DFT results

rock-salt magnesium monoxide, Na<sub>i</sub>, at the energy minimum of the migration path
functional: HSE06
remark: a rival form or path lies close; not checked against measurements
relaxation volume in charge state +1 with the Fermi level at the valence band maximum: 20.3 Å3
relaxation volume at charge +1, Fermi level at the bottom of the conduction band: 30.6 Å3

CaF2-type cobalt disilicide, Fe<sub>Co</sub>
functional: r2SCAN
remark: not checked against measurements
relaxation volume ΔV<sub>rel</sub>: 0.7 Å3
dE_f/dε for biaxial strain in the (001) plane, tension positive: -7 meV/%
∂E<sub>form</sub>/∂ε for [100] uniaxial loading with free lateral relaxation, tensile strain positive: -2 meV/%

wurtzite AlN (P63mc), B on Al's site, in its lowest form at each charge
functional: r2SCAN
remark: not checked against measurements
relaxation volume in charge state +1 with the Fermi level at the valence band maximum: -4.6 Å3
relaxation volume at charge +1, Fermi level at the bottom of the conduction band: 2.1 Å3
gradient of formation energy against tensile biaxial strain, (001) plane, charge +1, p-type limit (E<sub>F</sub> at VBM): 169 meV/%
lowest slope of formation energy vs. tensile strain among defect orientations, uniaxial stress along [100], charge +1, Fermi level at the valence band maximum: 36 meV/%
maximum strain derivative of the defect formation energy over orientations, uniaxial tension along [100], charge state +1, Fermi level at the VBM: 108 meV/%

dizirconium silicide (Zr<sub>2</sub>Si) (I4/mcm, tetragonal), O<sub>i</sub>
functional: r2SCAN
defect relaxation volume (192-site supercell): 8.8 Å3
shortest defect–Zr distance: 2.07 angstrom